First-principles data

| Formula | Space group | System | Method | Remark | Result |
|---|---|---|---|---|---|
| tetragonal AlPt$_{8}$ | #139 | under uniaxial strain of -2% in the [001] direction | r2SCAN meta-GGA | - | volume 15.0 Å³/atom |
| monoclinic N$_{3}$OSTi$_{4}$ | #8 | (001)-plane biaxial strain: -0.8% | r2SCAN meta-GGA | - | lattice constant a 9.990 Å; lattice constant b 2.976 Å; lattice constant c 7.935 Å; density 4.436 g/cm³; mean distance to the nearest neighbour 2.057 Å; shortest distance from N to its first shell of neighbours 2.012 Å |
| RuNi5Si6 | Pmm2 | - | PET-OMat-S (machine-learned potential) | doubtful: it relaxed to a cell whose proportions differ from the given one's by over 8% | bulk modulus 184 GPa |
| orthorhombic BrI$_{2}$Li$_{3}$ | #44 | - | DFT (PBEsol) | - | mean electron mass 0.36 m_e |
| trigonal Fe$_{4}$HfZr | #164 | using the HfTiFe$_{4}$ cell parameters | r2SCAN meta-GGA | - | elastic constant C13 111.7 GPa; elastic constant C33 325.9 GPa; elastic constant C44 84.03 GPa; largest spin moment on one atom 2.474 μB; Poisson's ratio (Hill average) 0.275; longitudinal speed of sound in a polycrystal 5.657 km/s |
| Hf3Si3N8 | R3 | - | DFT (PBEsol) | - | hole mass (harmonic mean over directions) 1.510 m_e |
| monoclinic CdMg$_{3}$S$_{6}$Zn$_{2}$ | #8 | - | HSE06 hybrid DFT | - | lattice constant a 14.65 Å; lattice constant b 3.974 Å; lattice constant c 9.473 Å; density 3.172 g/cm³; mean distance to the nearest neighbour 2.400 Å; β of the conventional cell 105.1 ° |
| orthorhombic perovskite KNbO$_{3}$ | - | - | r2SCAN meta-GGA | - | computed smallest direct gap 3.275 eV |